{"formula": "Pd8Mn", "sg": "I4/mmm", "case": "spins alternating (101) planes", "xc": "DFT-PBEsol", "remark": "doubtful: the k-mesh, or the interpolation on it, may be too coarse", "total energy relative to the ferromagnetically initialized calculation [meV per Mn atom]": -43.63}